With transition-state theory on r2SCAN+rVV10, we obtain for the reaction Nb-O + H2S → Nb-SH + H-O of one molecule with one Nb-O bond in Nb2O5 with an amorphous structure (at one 3.39 Å bond picked for a low transition state, with the attacked Nb bonded to 5 O, and the leaving O to 2 Nb at angles of 113° and 134° to the bond) (remark: not checked against measurements; a learned potential made the glass; other bonds change too; may be several orders of magnitude too high; the search is unsure in glasses with a metal; rough, as the saddle's unstable mode wasn't resolved; the attacked bond doesn't fully break; a higher saddle may lie on the way; counted from a lower form of the glass; no tunnelling or back reaction) a log10 of the rate per bond in s⁻¹ (in equilibrium with the gas at 1 bar, 25 °C) of 5.2.